First-principles data

crystal; space group; system; functional; remark; result
amorphous In2O3; -; "O atom (bonded to 4 In; 3.56 Å from the defect) at interstitial H (charge -1; as H on metal; nearest metals In at 1.8 Å, In at 2.0 Å, In at 2.8 Å, In at 3.2 Å and In at 3.3 Å)"; DFT-r2SCAN; "such values missed their lab check; a learned potential made the glass; usually not the lowest form at this charge; the sign means little, as η is near 1"; "oxygen-17 quadrupolar coupling C_Q 1.45 MHz; quadrupole asymmetry parameter η 0.92"
hydrogen abstraction from H2O* by iPr-amd* yielding OH* and HiPr-amd* on the (111) surface of copper; -; HiPr-amd: N,N'-diisopropylacetamidine, iPr-amd: N,N'-diisopropylacetamidinate; RPBE//rev-vdW-DF2; -; activation barrier with respect to the separately adsorbed reactants 0.40 eV
am-InGaZnO4; -; "In atom (bonded to 5 O; 2.93 Å from the defect) at interstitial H (charge -1; as a hydroxyl; nearest metals Ga at 2.4 Å, In at 2.5 Å, In at 2.7 Å, In at 2.9 Å and In at 3.1 Å)"; HSE06 on r2SCAN geometries; "such values missed their lab check, which had only other elements; a learned potential made the glass; metals trap two of the electrons, and in HSE06 such forms are almost never as stable as charge +1; includes a lasting rearrangement of the glass; the sign means little, as η is near 1"; ¹¹⁵In NMR quadrupolar coupling parameter C_Q -146 MHz
LaPd2Si2; I4/mmm; r2SCAN structure; r2SCAN + spin-orbit coupling; -; "ballistic conductance per unit area across the (001) plane 0.726 ×10¹⁵ S/m²; ballistic conductance per unit area across the (100) plane 0.519 ×10¹⁵ S/m²; ballistic conductance per unit area across the (110) plane 0.511 ×10¹⁵ S/m²; ballistic conductance per unit area across the (101) plane 0.579 ×10¹⁵ S/m²; ballistic conductance per unit area across the (111) plane 0.542 ×10¹⁵ S/m²"
a-In-Ga-O (cation ratio In:Ga = 1:1); -; In atom (bonded to 6 O at 2.10 to 2.32 Å), defect-free, quenched sample 1; r2SCAN with semicore states; "such values missed their lab check, which had only other elements; a learned potential made the glass"; ¹¹⁵In NMR quadrupolar coupling parameter C_Q 261 MHz
TiAl3; I4/mmm; Ga migration by the vacancy mechanism, on Al's site, paired with a vacancy of Al; PBEsol on r2SCAN geometries; "not checked against measurements; an upper bound; activation energies built on it missed their lab check"; "migration barrier within the (001) plane 0.82 eV; upper-bound activation energy for migration in three dimensions 1.18 eV; highest saddle-point energy for solute jumps, relative to the most stable solute–vacancy pair 0.72 eV"
an O vacancy in amorphous In-Ga-Zn oxide (In:Ga:Zn = 5:1:6); -; -; HSE06 (relaxed in HSE06); "a learned potential made the glass; probably too shallow; leaves out levels buried in the valence band; some of its traps are shallow in r2SCAN, and may ionise in a larger cell"; standard deviation among sites of the filled Kohn-Sham defect level, charge state 0 0.31 eV
interstitial O in a stack of amorphous SiO2 between TiN(001) electrodes with 1.7 more O per nm²; -; 1.8 Å from the electrode's outer plane at interface 2, 8.6×10¹³ per cm²; DFT-PBEsol; "one site in one model; not checked against measurements"; formation energy at the metal gate Fermi level, chemical potential from O2 molecules -3.86 eV
Ru(10-15) with adsorbed SiOH; -; -; RPBE//rev-vdW-DF2; the same calculation in rev-vdW-DF2 missed its lab check; energy of formation from H2O(g), SiH4(g) and H2(g) -2.68 eV
aqueous cleavage of the Si-Si bond of SiF-Si under the dimer of a nine-atom cage cut from Si(100) and capped with H (a cluster model of silicon) by water; -; 3 further explicit waters, in pure water, direct path with no adduct; ωB97M-V/SMD//B3LYP-D4; this method missed its lab check; "G_rel of the reactant complex (RC) at 25 °C, with the infinitely separated reactants set to zero 24.0 kJ mol⁻¹; ΔG(INT) relative to isolated reactants (bond cleaved, new group on central atom, T = 25 °C) 73.3 kJ mol⁻¹; Gibbs energy ΔG at 25 °C of transition state 2 (2 hydrogen transfers) referenced to infinitely separated reactants 74.4 kJ mol⁻¹; Gibbs free energy of the product complex relative to the separated reactants at 25 °C -72.8 kJ mol⁻¹"
gaseous IrO2Br2; -; name: dibromodioxoiridium; ωB97X-D3(BJ); -; "zero-point energy EZP 0.197 eV; harmonic wavenumber of the lowest-frequency vibration 81 cm-1; max. harmonic vib. freq. 1014 cm-1"
the gas-phase reaction CoBr2 + NH3 → CoBr(NH2) + HBr; -; -; ωB97M(2)//PBE0-D3(BJ); not checked against measurements; reaction enthalpy at 298 K 114.7 kJ mol⁻¹
hydrogen abstraction from HCOOH* by acac*, yielding HCOO* and Hacac*, on Co(0001); -; Hacac: acetylacetone (enol), acac: acetylacetonate; optB88-vdW//rev-vdW-DF2; not checked against measurements; surface reaction energy ΔE, each adsorbate in its own cell -0.19 eV
aqueous oxidation of the Si-Si bond of Si(OH)-Si under the dimer of a nine-atom cage cut from Si(100) and capped with H (a cluster model of silicon) by H2O2; -; 3 further explicit waters, etchant at 1 mol/L, multistep oxidation; ωB97M-V/SMD//B3LYP-D4; this method missed its lab check; "largest free energy barrier at 25 °C measured from the reactants or any preceding minimum 90.1 kJ mol⁻¹; log10 of the pseudo-first-order Eyring rate constant per bond in s⁻¹ at 25 °C and 1 mol/L etchant -3.0; log10 of the dilute-limit bimolecular TST rate constant per bond in M⁻¹ s⁻¹ at 25 °C -3.0"
NiSi(010) (clean surface, Pnma indexing, b = shortest axis); -; "C atom (bonded to 3 H and Si; one of 3 alike) of intact adsorbed SiMe3Cl, coverage 0.89 per nm²"; r2SCAN ΔSCF on r2SCAN+rVV10 geometries; "not checked against measurements; the thin slab distorts; the surface is metastable, as it has a lower form; at best metastable, as a reacted form is lower; the hole is probably overscreened in this small cell"; "work-function-corrected C 1s BE shift (adsorbate-free surface Φ added) relative to C bonded to 3 H and Si in gas-phase TMSCl -0.88 eV; final-state (screening) part of the C 1s shift (relative to C bonded to 3 H and Si in gaseous SiMe3Cl, after adding the adsorbate-free surface's work function) -1.81 eV"
polar dissociation of an isolated ZnCl(NC4H8) molecule to Zn(NC4H8)⁺ and Cl⁻ by electron impact; -; ligand: pyrrolidino; ωB97M-V//ωB97X-D3(BJ); not checked against measurements; 0 K thermochemical threshold energy 8.05 eV
gaseous WCp2; -; name: bis(cyclopentadienyl)tungsten; ωB97M-V//ωB97X-D3(BJ); -; "W 5d component of the MO hosting the attached electron after geometry relaxation of the anion 75 %; W 6s component of the MO hosting the attached electron after geometry relaxation of the anion 17 %; √⟨r²⟩ of the excess-electron orbital at the anion's equilibrium structure 1.7 angstrom"
amorphous In-Mg oxide (In:Mg = 5:1); -; -; DFT-HSE06; "a learned potential made the glass; not checked against measurements"; "In contribution to the valence band maximum 6 %; Mg contribution to the valence band maximum 1 %; O contribution to the valence band maximum 93 %"
elementary step cyclo[C(CHCH3)CCHCHCH]_ads → cyclo[C(CHCH3)CCCHCH]_ads + H_ads at the Si-terminated NiSi2(111) surface; -; -; harmonic transition-state theory on optB88-vdW//rev-vdW-DF2; the same calculation in rev-vdW-DF2 missed its lab check on barriers; "log10(kf/s⁻¹) at 200 °C -0.3; log10(kf/s⁻¹) at 300 °C 2.1; log10(kf/s⁻¹) at 400 °C 3.8; log10 kb (s⁻¹ per site, unit coverages) at 300 °C 4.7"
a-SiO2 with a low mass density; -; one CH4 molecule; transition-state theory on rev-vdW-DF2 on r2SCAN+rVV10 geometries; "not checked against measurements; the glass is a bond-switching model; uncertain by an order of magnitude or more; a real film may be far more permeable"; "log₁₀[P/(mol m⁻¹ s⁻¹ Pa⁻¹)] for the dilute gas at 25 °C, 5-cell median -18.8; log₁₀[P/(mol m⁻¹ s⁻¹ Pa⁻¹)] for the dilute gas at 200 °C, 5-cell median -17.1; log₁₀[P/(mol m⁻¹ s⁻¹ Pa⁻¹)] for the dilute gas at 400 °C, 5-cell median -16.2; log₁₀[P/(mol m⁻¹ s⁻¹ Pa⁻¹)] for the dilute gas at 900 °C, 5-cell median -15.0"
bare (100) face of TiN; -; "reaction Mo(NtBu)2(NMe2)2 → Mo(NtBu)2(NMe2)* + NMe2* (Mo(NtBu)2(NMe2)2 = bis(tert-butylimido)bis(dimethylamido)molybdenum) at a full inhibitor layer of 3-hexyne (bound by hexyne → C6H9* + ½ H2; 2.8 per nm²), less one molecule per cell,, 1.78 nm² cell, gas at 10 Pa"; transition-state theory on rev-vdW-DF2//r2SCAN+rVV10; "not checked against measurements; a product has no bond to the surface, and might desorb; from a constrained structure, not a true saddle; the product can fall back, so it assumes a further step that takes 1 s; with estimated vibrations"; "log10(net TOF / s⁻¹) at 150 °C, without competing reactions -19.0; log10(net TOF / s⁻¹) at 250 °C, without competing reactions -19.0; log10(net TOF / s⁻¹) at 350 °C, without competing reactions -19.0"
bare W(110); -; "tetrakis(ethylmethylamido)hafnium adsorbed on a full inhibitor layer of 3-hexyne (bound by hexyne → C6H9* + ½ H2; 3.4 per nm²), less one molecule per cell,, 1.48 nm² cell"; r2SCAN+rVV10; not checked against measurements; energy of molecular adsorption, with negative values meaning bound -1.00 eV
antipolar orthorhombic Pbca HfO2 with 3.12% uncompensated O vacancies on the O sites; -; clamped to the polar phase's (001) plane at 0% biaxial strain, in its own lowest orientation, Hf32O62 cell; DFT-PBEsol; not checked against measurements; "min(apc, bpc, cpc) 4.989 angstrom; middle pseudocubic lattice parameter 5.014 angstrom; largest pseudocubic lattice parameter 5.227 angstrom"
LaPd5; P6/mmm; r2SCAN structure; DFT-HSE06; -; "ballistic conductance per unit area across the (0001) plane 0.622 ×10¹⁵ S/m²; ballistic conductance per unit area across the (10-10) plane 0.514 ×10¹⁵ S/m²; ballistic conductance per unit area across the (11-20) plane 0.523 ×10¹⁵ S/m²; ballistic conductance per unit area across the (10-11) plane 0.638 ×10¹⁵ S/m²"